Calculated properties

r2SCAN+rVV10 run on hydroxyl-terminated α-Al2O3(0001), 15.3 bridging OH per nm², reaction O-AlMeCl* + O3 → O-AlCl(CH2-OOOH)* (oxidant's insertion; following O-H* + AlMe2Cl → O-AlMeCl* + CH4; the grafted Al is bonded to one O and two OH of the surface), in-plane supercell area 1.37 nm² finished: length of the new C-O bond in the product = 1.48 Å, length of the new H-O bond in the product = 0.99 Å